Simulation summary

compound; case; method; result
exchange reaction Sn(CH3)2Cl2(g) + Al(CH3)3(g) → Sn(CH3)3Cl(g) + Al(CH3)2Cl(g); -; ωB97X-D3(BJ); "Sn–C internuclear separation for the new bond in the first-listed product 2.12 Å; Mayer bond order of the new Sn-C bond in the first product 1.05; q_Sn (Hirshfeld, product 1) 0.54 e; newly formed Al–Cl bond distance in product 2 2.11 Å; Mayer bond order of the new Al-Cl bond in the second product 1.14; q_Hirshfeld(Al) in product 2 0.58 e"
gas-phase formation of SnF4 and CH4 from Sn(CH3)F3 and HF by protonolysis; -; ωB97X-D3(BJ); "reacting Sn-C bond length in reactant 1 2.09 Å; Mayer bond index for the Sn-C bond that reacts in the first reactant 1.09; atomic charge of Sn in the first reactant from Hirshfeld population analysis 0.82 e; length of the reacting H–F bond in the second reactant 0.93 Å; Mayer bond order in reactant 2 of the H–F bond involved in the reaction 0.97"
the gas-phase ligand exchange Sn(CH3)4 + SiH2Cl2 → Sn(CH3)3Cl + SiH2ClCH3; -; ωB97X-D3(BJ); "reacting Sn-C bond length in reactant 1 2.14 Å; Mayer bond index for the Sn-C bond that reacts in the first reactant 1.02; atomic charge of Sn in the first reactant from Hirshfeld population analysis 0.52 e; length of the reacting Si–Cl bond in the second reactant 2.04 Å; Mayer bond order in reactant 2 of the Si–Cl bond involved in the reaction 1.18; q_Hirshfeld(Si) in reactant 2 0.35 e"
saddle point for the gas-phase Sn(CH3)3(NH2) + NH3 → Sn(CH3)2(NH2)2 + CH4 protonolysis reaction; singlet path; ωB97X-D3(BJ); "r(Sn–C) for the bond being broken 2.63 Å; Mayer bond order of the scissile tin–carbon bond 0.47; r(H–N) for the bond being broken 1.19 Å; Mayer bond order of the scissile hydrogen–nitrogen bond 0.55; Sn-N distance (forming bond) 2.19 Å; Mayer bond order of the incipient Sn···N bond 0.52"